r2SCAN run on MgPtIn4 in I4/mcm, (100) surface, 6.9 Å film finished: work function Φ = 4.02 eV